With BEEF-vdW, we obtain for Ru2FeAl (P4/mmm) a density of states within about 0.4 eV of the Fermi level of 0.713 states/eV per atom, a spin polarisation near the Fermi level of 1.78 % and a largest spin moment on one atom of 2.504 μB.
Calculations on a neutral C monovacancy (V_C) in TiNb3CN3 (Pm-3m) (32-atom supercell) with HSE06 yield a density of states within about 0.4 eV of the Fermi level of 0.359 states/eV per atom.
With BLYP, we obtain for As substituting for Si in SrRhGeSi2 (I4mm) (1 in 10) a density of states within about 0.4 eV of the Fermi level of 0.357 states/eV per atom.
Calculations on Sc2AgSi2 (P4/mbm) with HSE06 yield a density of states within about 0.4 eV of the Fermi level of 0.368 states/eV per atom.
Calculations on NbNi4P2 (P42/mnm) with HSE06 yield a density of states within about 0.4 eV of the Fermi level of 0.439 states/eV per atom.
Calculations on TiRuIrSn (Imm2) with r²SCAN+D3(BJ)-ATM yield a density of states within about 0.4 eV of the Fermi level of 0.324 states/eV per atom.
Calculations on Ir4SeO7 (P1) (middle pair) with r²SCAN+D3(BJ) yield a density of states within about 0.4 eV of the Fermi level of 0.502 states/eV per atom.
With r²SCAN, we obtain for Fe2PtNi2 (P4mm) a density of states within about 0.4 eV of the Fermi level of 0.784 states/eV per atom, a spin polarisation near the Fermi level of -56.76 % and a largest spin moment on one atom of 3.205 μB.
Calculations on MgZr2Al (I4/mmm) with HSE06 yield a density of states within about 0.4 eV of the Fermi level of 0.683 states/eV per atom.
Calculations on a neutral Al-on-Ti antisite defect (Al_Ti) (site 3 of 5) in Ti5NbAl2C4 (P3m1) (48-atom supercell) with HISS yield a density of states within about 0.4 eV of the Fermi level of 0.222 states/eV per atom.
With r²SCAN+rVV10+SOC, we obtain for Ta replacing Y (Ta_Y) in Y2RuNi (P4/mmm) (1/16 substitution) a density of states within about 0.4 eV of the Fermi level of 0.485 states/eV per atom.
Calculations on a neutral In-on-Pd antisite in ZrPdIn2 (P4/mmm) (32-atom cell) with SCAN+rVV10 yield a density of states within about 0.4 eV of the Fermi level of 0.376 states/eV per atom.
Calculations on a neutral Sb monovacancy (V_Sb) in Au5AgSb (P4/mmm) (28-atom supercell) with TM yield a density of states within about 0.4 eV of the Fermi level of 0.370 states/eV per atom.
Calculations on LaYS2 (R-3m) with PBEsol yield a density of states within about 0.4 eV of the Fermi level of 0.476 states/eV per atom.
With OFR2, we obtain for a neutral Si monovacancy (V_Si) (next to 2 Hf, 4 Pt and 2 Si) in HfMoPt4Si6 (Pm) (24-atom supercell) a density of states within about 0.4 eV of the Fermi level of 0.299 states/eV per atom.
Calculations on Sr2PdNi3As4 (P-4m2) with r²SCAN+rVV10 yield a density of states within about 0.4 eV of the Fermi level of 0.573 states/eV per atom.
With rev-vdW-DF2, we obtain for Hf3Zr3GaBi2 (P-62m) a density of states within about 0.4 eV of the Fermi level of 0.431 states/eV per atom.
With v2-sregTM, we obtain for Hf4Ti3CN6 (R3m) a density of states within about 0.4 eV of the Fermi level of 0.343 states/eV per atom.
Calculations on Nb substituting for Zr in YZrMo4 (F-43m) (1 in 4) with r²SCAN+SOC yield a density of states within about 0.4 eV of the Fermi level of 0.787 states/eV per atom.
With HSE06, we obtain for V2Ta3Nb2C7 (R3m) a density of states within about 0.4 eV of the Fermi level of 0.296 states/eV per atom.
Calculations on an atomically thin sheet of RhMn3Te8 with r²SCAN yield a density of states within about 0.4 eV of the Fermi level of 0.326 states/eV per atom, a spin polarisation near the Fermi level of 32.53 % and a largest spin moment on one atom of 3.204 μB.
With AM05, we obtain for YRh3P (I4mm) a density of states within about 0.4 eV of the Fermi level of 0.644 states/eV per atom.
Calculations on BaLaAl2Ge2 (P-3m1) with r²SCAN-L yield a density of states within about 0.4 eV of the Fermi level of 0.452 states/eV per atom.
With r²SCAN, we obtain for NbW6 (C2/m) a density of states within about 0.4 eV of the Fermi level of 0.373 states/eV per atom.